Simulation summary

Formula & Symmetry & Functional & K_0 [GPa] \\
\hline
orthorhombic LaRuRhB2 (lanthanum ruthenium rhodium boride) & No. 22 & r²SCAN & 174 \\
tetragonal Y2MgNi4Ge3 (yttrium magnesium nickel germanide) & No. 115 & r²SCAN & 120 \\